Simulation summary

According to optB88-vdW on rev-vdW-DF2 geometries, an ordered monolayer of the alkyne C12H5F17 (R-C≡CH → RCC* + ½ H2, R = 1H,1H,2H,2H-perfluorodecyl) on clean Pt(111) single-crystal surface (2.5 molecules/nm², 1 per cell) (remark: this kind of calculation missed its lab check; such changes were mostly too negative; noisy by about 0.05 eV) has a work function change upon coating of -0.63 eV. At the optB88-vdW on rev-vdW-DF2 geometries level, an ordered monolayer of the thiol C6HF5S (R-SH → RS* + H*, R = pentafluorophenyl, H* on a surface anion) on clean AlN(10-10) surface (2.59 molecules/nm², 2 per cell) (remark: this kind of calculation missed its lab check; such changes were mostly too negative) shows a surface-dipole contribution to the work function change on coating (vacuum-level step, no band bending) of 0.47 eV.